Simulation summary

hybrid DFT (HSE06) predicts that Fr₃YLu₂S₆ (space group C2/m) (P = 4 GPa) has a calculated direct band gap of 3.293 eV and a directionally averaged hole effective mass (harmonic mean) of 0.553 m_e. mBJ predicts that Sr₃SnS (space group Pm3̄m) has a calculated direct band gap of 0.301 eV.